{"compound": "Sr2YFeO6", "space_group": "Fm-3m", "method": "PBEsol+U", "largest spin moment on one atom [μB]": 2.633}
{"compound": "Ag5Mn2Sb", "space_group": "I4mm", "method": "hybrid DFT (HSE06)", "density of states within about 0.2 eV of the Fermi level [states/eV per atom]": 0.322, "largest spin moment on one atom [μB]": 4.607}